Relaxed structures from a DFT study of CH3CH2CHC adsorbed on Al-terminated Ni2Al3(10-11)

They can include metastable forms and reference structures, such as a clean host or a free molecule. Learned potentials proposed many of the starting structures, and made any amorphous part.

A slab (Al60C4H6Ni30), relaxed in rev-vdW-DF2 with the first 50 atoms held:
100
Lattice="11.7163 0 0 -5.5533 10.3166 0 0 0 27.5" pbc="T T F"
Al 5.361 1.13 6
Al 1.908 3.193 6
Al -1.546 5.256 6
Al 6.716 7.32 6
Al 3.262 9.383 6
Al 2.685 0.572 6.108
Al 8.154 1.882 6.054
Al -0.769 2.635 6.108
Al 4.7 3.946 6.054
Al 7.493 4.698 6.108
Al 1.246 6.009 6.054
Al 4.039 6.762 6.108
Al -2.208 8.072 6.054
Al 0.585 8.825 6.108
Al 6.055 10.136 6.054
Ni 9.837 0.777 7.418
Ni 6.383 2.841 7.418
Ni 2.929 4.904 7.418
Ni -0.524 6.967 7.418
Ni -3.978 9.031 7.418
Ni 7.162 0.221 7.528
Ni 3.708 2.284 7.528
Ni 0.254 4.348 7.528
Ni -3.2 6.411 7.528
Ni 5.063 8.474 7.528
Al 2.598 0.427 8.839
Al -0.856 2.49 8.839
Al 7.407 4.553 8.839
Al 3.953 6.617 8.839
Al 0.499 8.68 8.839
Al 5.391 1.179 8.892
Al 8.184 1.932 8.946
Al 1.937 3.243 8.892
Al 4.73 3.995 8.946
Al -1.517 5.306 8.892
Al 1.276 6.059 8.946
Al 6.746 7.369 8.892
Al -2.178 8.122 8.946
Al 3.292 9.433 8.892
Al 6.085 10.185 8.946
Ni 7.074 0.074 10.257
Ni 3.62 2.138 10.257
Ni 0.166 4.201 10.257
Ni -3.287 6.264 10.257
Ni 4.975 8.328 10.257
Ni 0.945 1.582 10.366
Ni 9.207 3.645 10.366
Ni 5.753 5.708 10.366
Ni 2.299 7.771 10.366
Ni -1.155 9.835 10.366
Al 8.112 1.804 11.644
Al 4.643 3.862 11.643
Al 1.2 5.919 11.641
Al -2.255 7.998 11.642
Al 2.618 0.446 11.711
Al -0.848 2.516 11.709
Al 7.416 4.566 11.706
Al 6.798 7.413 11.735
Al 0.507 8.696 11.707
Al 3.307 9.499 11.735
Al 5.995 10.034 11.704
Al 5.416 1.218 11.775
Al 1.959 3.28 11.765
Al -1.496 5.346 11.776
Al 3.995 6.688 11.775
Ni 9.924 0.871 13.248
Ni 0.847 1.419 13.183
Ni 9.078 3.482 13.205
Ni 5.625 5.517 13.175
Ni 2.189 7.567 13.174
Ni -3.938 9.148 13.25
Ni -1.236 9.643 13.205
Ni 6.464 2.904 13.281
Ni 2.969 4.968 13.281
Ni -0.503 7.066 13.277
Al 8.036 1.537 14.414
Al 4.566 3.665 14.427
Al 1.061 5.75 14.424
Al 6.522 7.415 14.368
Al -2.454 7.798 14.404
Al 3.437 9.259 14.366
Al 2.738 0.612 14.474
Al 5.375 1.095 14.481
Al -0.755 2.706 14.471
Al 1.896 3.166 14.476
Al 7.503 4.836 14.453
Al -1.584 5.253 14.483
Al 0.7 8.894 14.458
Al 3.991 6.684 14.641
Al 6.043 10.11 14.728
C 4.946 8.294 15.379
C 5.476 9.196 16.469
H 7.268 8.073 16.908
H 4.705 9.791 16.991
C 6.487 8.641 17.456
H 1.554 0.104 17.685
H 5.989 7.892 18.105
C -4.567 9.716 18.314
H -5.321 10.3 18.864
H -3.876 9.28 19.05

A slab (Al60C4H6Ni30), relaxed in rev-vdW-DF2 with the first 50 atoms held:
100
Lattice="11.7163 0 0 -5.5533 10.3166 0 0 0 27.5" pbc="T T F"
Al 5.361 1.13 6
Al 1.908 3.193 6
Al -1.546 5.256 6
Al 6.716 7.32 6
Al 3.262 9.383 6
Al 2.685 0.572 6.108
Al 8.154 1.882 6.054
Al -0.769 2.635 6.108
Al 4.7 3.946 6.054
Al 7.493 4.698 6.108
Al 1.246 6.009 6.054
Al 4.039 6.762 6.108
Al -2.208 8.072 6.054
Al 0.585 8.825 6.108
Al 6.055 10.136 6.054
Ni 9.837 0.777 7.418
Ni 6.383 2.841 7.418
Ni 2.929 4.904 7.418
Ni -0.524 6.967 7.418
Ni -3.978 9.031 7.418
Ni 7.162 0.221 7.528
Ni 3.708 2.284 7.528
Ni 0.254 4.348 7.528
Ni -3.2 6.411 7.528
Ni 5.063 8.474 7.528
Al 2.598 0.427 8.839
Al -0.856 2.49 8.839
Al 7.407 4.553 8.839
Al 3.953 6.617 8.839
Al 0.499 8.68 8.839
Al 5.391 1.179 8.892
Al 8.184 1.932 8.946
Al 1.937 3.243 8.892
Al 4.73 3.995 8.946
Al -1.517 5.306 8.892
Al 1.276 6.059 8.946
Al 6.746 7.369 8.892
Al -2.178 8.122 8.946
Al 3.292 9.433 8.892
Al 6.085 10.185 8.946
Ni 7.074 0.074 10.257
Ni 3.62 2.138 10.257
Ni 0.166 4.201 10.257
Ni -3.287 6.264 10.257
Ni 4.975 8.328 10.257
Ni 0.945 1.582 10.366
Ni 9.207 3.645 10.366
Ni 5.753 5.708 10.366
Ni 2.299 7.771 10.366
Ni -1.155 9.835 10.366
Al 8.112 1.806 11.641
Al 4.644 3.862 11.641
Al 1.199 5.919 11.643
Al -2.256 7.998 11.645
Al 2.617 0.445 11.709
Al -0.848 2.516 11.712
Al 7.417 4.568 11.707
Al 6.797 7.415 11.735
Al 0.506 8.695 11.707
Al 3.306 9.499 11.735
Al 5.994 10.035 11.704
Al 5.417 1.217 11.776
Al 1.959 3.28 11.765
Al -1.495 5.347 11.775
Al 3.994 6.686 11.773
Ni 9.923 0.869 13.249
Ni 0.846 1.416 13.187
Ni 9.077 3.483 13.205
Ni 5.626 5.514 13.173
Ni 2.191 7.567 13.174
Ni -3.937 9.152 13.249
Ni -1.236 9.644 13.206
Ni 6.461 2.907 13.277
Ni 2.967 4.968 13.281
Ni -0.507 7.068 13.281
Al 8.03 1.536 14.403
Al 4.56 3.66 14.424
Al 1.063 5.758 14.428
Al 6.523 7.417 14.365
Al -2.456 7.804 14.414
Al 3.435 9.261 14.368
Al 2.741 0.618 14.471
Al 5.377 1.095 14.483
Al -0.76 2.7 14.476
Al 1.888 3.17 14.476
Al 7.5 4.833 14.458
Al -1.583 5.252 14.481
Al 0.703 8.897 14.457
Al 3.995 6.685 14.632
Al 6.035 10.11 14.737
C 4.955 8.29 15.376
C 5.501 9.176 16.476
H 9.301 0.044 16.929
H 6.385 8.763 16.995
C 4.521 9.778 17.472
H 3.259 8.015 17.711
H 10.605 0.184 18.115
C 3.823 8.724 18.337
H 4.558 8.144 18.917
H 3.118 9.187 19.045

A slab (Al60C4H6Ni30), relaxed in rev-vdW-DF2 with the first 50 atoms held:
100
Lattice="11.7163 0 0 -5.5533 10.3166 0 0 0 27.5" pbc="T T F"
Al 5.361 1.13 6
Al 1.908 3.193 6
Al -1.546 5.256 6
Al 6.716 7.32 6
Al 3.262 9.383 6
Al 2.685 0.572 6.108
Al 8.154 1.882 6.054
Al -0.769 2.635 6.108
Al 4.7 3.946 6.054
Al 7.493 4.698 6.108
Al 1.246 6.009 6.054
Al 4.039 6.762 6.108
Al -2.208 8.072 6.054
Al 0.585 8.825 6.108
Al 6.055 10.136 6.054
Ni 9.837 0.777 7.418
Ni 6.383 2.841 7.418
Ni 2.929 4.904 7.418
Ni -0.524 6.967 7.418
Ni -3.978 9.031 7.418
Ni 7.162 0.221 7.528
Ni 3.708 2.284 7.528
Ni 0.254 4.348 7.528
Ni -3.2 6.411 7.528
Ni 5.063 8.474 7.528
Al 2.598 0.427 8.839
Al -0.856 2.49 8.839
Al 7.407 4.553 8.839
Al 3.953 6.617 8.839
Al 0.499 8.68 8.839
Al 5.391 1.179 8.892
Al 8.184 1.932 8.946
Al 1.937 3.243 8.892
Al 4.73 3.995 8.946
Al -1.517 5.306 8.892
Al 1.276 6.059 8.946
Al 6.746 7.369 8.892
Al -2.178 8.122 8.946
Al 3.292 9.433 8.892
Al 6.085 10.185 8.946
Ni 7.074 0.074 10.257
Ni 3.62 2.138 10.257
Ni 0.166 4.201 10.257
Ni -3.287 6.264 10.257
Ni 4.975 8.328 10.257
Ni 0.945 1.582 10.366
Ni 9.207 3.645 10.366
Ni 5.753 5.708 10.366
Ni 2.299 7.771 10.366
Ni -1.155 9.835 10.366
Al 8.102 1.81 11.639
Al 4.646 3.86 11.64
Al 1.195 5.922 11.638
Al -2.246 7.994 11.639
Al 2.617 0.45 11.712
Al -0.843 2.517 11.709
Al 7.413 4.569 11.708
Al 6.801 7.416 11.731
Al 0.511 8.696 11.711
Al 3.308 9.502 11.73
Al 5.996 10.037 11.696
Al 5.415 1.217 11.773
Al 1.957 3.276 11.76
Al -1.497 5.345 11.774
Al 3.99 6.68 11.771
Ni 9.915 0.875 13.229
Ni 0.843 1.412 13.214
Ni 9.078 3.475 13.201
Ni 2.963 4.962 13.239
Ni 5.619 5.514 13.192
Ni 2.189 7.56 13.186
Ni -3.933 9.146 13.234
Ni -1.241 9.639 13.209
Ni 6.459 2.898 13.275
Ni -0.51 7.061 13.274
Al 8.033 1.548 14.423
Al 4.558 3.66 14.416
Al 7.501 4.831 14.443
Al 1.061 5.746 14.413
Al 6.537 7.427 14.367
Al -2.45 7.799 14.418
Al 3.435 9.279 14.361
Al 2.739 0.612 14.481
Al 5.378 1.092 14.481
Al -0.758 2.705 14.477
Al 1.898 3.174 14.474
Al -1.587 5.252 14.482
Al 0.701 8.884 14.457
Al 5.984 10.022 14.65
Al 3.946 6.609 14.688
C 5.01 8.406 15.365
C 4.454 7.512 16.449
H 6.289 6.466 16.901
H 3.562 7.91 16.967
C 5.405 6.866 17.44
H 4.434 4.923 17.604
H 5.807 7.646 18.119
C 4.763 5.748 18.258
H 3.875 6.113 18.796
H 5.461 5.336 19.001
